First-principles data

Formula & Space group & System & Method & Result \\
\hline
monoclinic Ag1 S2 Sc1 & C2, no. 5 & - & DFT (PBEsol) & bulk modulus 72 GPa \\
orthorhombic Ca2 K1 O5 Ta1 & Immm, no. 71 & - & DFT (PBEsol) & shear modulus (Hill average) 60.16 GPa; Young's modulus (Hill average) 154.2 GPa; Poisson's ratio (Hill average) 0.281; longitudinal speed of sound in a polycrystal 6.328 km/s; transverse speed of sound in a polycrystal 3.490 km/s \\
half-Heusler TiPtGe & F-43m & +1.6% biaxial strain in the (001) plane, other dimensions held & DFT (PBEsol) & energy relative to the unstrained cell 8.818 meV/atom; mean in-plane stress, positive in tension 5.403 GPa \\
Pb2CdO2Cl2 & C2/m & - & r2SCAN+rVV10 & energy of formation -1.44 eV/atom \\